With RPBE, we obtain for the (110) face of NaSn$_2$S$_3$ (space group No. 71) a WF of 3.86 eV.
With DFT-r2SCAN, we obtain for the TmFe2B2 (116) surface (space group I4/mmm) a WF of 3.44 eV.
With DFT-r2SCAN, we obtain for the (210) surface of AuCdSb (space group F-43m) a WF of 4.37 eV.
Calculations on the (332) surface of Mg4PtCu (space group I422) with DFT-r2SCAN yield a WF of 3.80 eV.
With DFT-r2SCAN, we obtain for the (112) face of Mn$_6$AlGe (space group No. 12) a WF of 4.30 eV.
Calculations on the (10-10) surface of Ce5Ge3C (space group P63/mcm) with DFT-r2SCAN yield a WF of 4.00 eV.
With DFT-r2SCAN, we obtain for the (118) face of Sc$_4$AgCd$_3$ (space group No. 123) a WF of 3.58 eV.
With r2SCAN+D4, we obtain for the (0001) face of Zr$_5$As$_2$Te$_4$ (space group No. 166) a WF of 5.16 eV.
Calculations on the (20-1) face of Sc$_3$CuGe$_3$ (space group No. 12) with r2SCAN+rVV10 yield a WF of 3.34 eV.
Calculations on the (001) surface of Sc2ZnN (space group Cmcm) with DFT-r2SCAN yield a WF of 3.52 eV.
Calculations on the (221) surface of VCuAl2 (space group P4/mmm) with DFT-r2SCAN yield a WF of 4.14 eV.
With DFT-r2SCAN, we obtain for the (10-11) face of LaPt$_2$B (space group No. 180) a WF of 2.60 eV.
With DFT-r2SCAN, we obtain for the (201) face of YCu$_4$Al (space group No. 65) a WF of 3.97 eV.
Calculations on the (001) surface of SrTi2Nb2O6 (space group P4/mmm) with DFT-r2SCAN yield a WF of 2.28 eV.
Calculations on the (111) surface of CuAl2-type Ta2Ni (space group I4/mcm) (no spin) with DFT-r2SCAN yield a WF of 4.23 eV.
With DFT-r2SCAN, we obtain for the (101) face of Tb$_2$MgIr$_2$ (space group No. 15) a WF of 3.67 eV.
Calculations on the (110) face of Zr$_2$Ni$_3$ (space group No. 63) (treated as non-magnetic) with DFT-r2SCAN yield a WF of 3.51 eV.
Calculations on the (001) surface of MoSi2-type Zr2Pd (space group I4/mmm) with DFT-r2SCAN yield a WF of 4.27 eV.
With DFT-r2SCAN, we obtain for the (010) face of KHg (space group No. 2) a WF of 2.21 eV.
With DFT-r2SCAN, we obtain for the (101) surface of MgZr2N3 (space group Pnma) a WF of 2.39 eV.
Calculations on the (101) face of LaNi$_2$P$_2$ (space group No. 139) (treated as non-magnetic) with DFT-r2SCAN yield a WF of 4.52 eV.
Calculations on the (001) face of YNbSi (space group No. 129) with DFT-PBEsol yield a WF of 2.51 eV.
Calculations on the (21-32) surface of NdPt3Ga2 (space group P6/mmm) with DFT-r2SCAN yield a WF of 4.13 eV.
With DFT-r2SCAN, we obtain for the (010) face of Zr$_3$AlN (space group No. 63) a WF of 3.81 eV.
With DFT-PBEsol, we obtain for the (20-21) face of LiHg$_3$ (space group No. 194) a WF of 4.11 eV.
With DFT-r2SCAN, we obtain for the (100) face of Ti$_4$N (space group No. 12) a WF of 4.59 eV.
With r2SCAN+rVV10, we obtain for the (0001) face of shandite-type Co$_3$InSnS$_2$ (treated as non-magnetic) a WF of 4.68 eV.
Calculations on the (001) face of NaAl$_{12}$ (space group No. 139) with DFT-r2SCAN yield a WF of 4.05 eV.
With r2SCAN+rVV10, we obtain for the (103) surface of CaCu2Si2 (space group I4/mmm) a WF of 3.99 eV.
With DFT-r2SCAN, we obtain for the (011) face of RhGe (space group No. 62) a WF of 4.57 eV.
With r2SCAN+rVV10, we obtain for the (0001) surface of Sn3Se4 (space group R-3m) a WF of 5.27 eV.
With r2SCAN+rVV10, we obtain for the (0001) face of 1T-HfTe$_2$ a WF of 4.89 eV.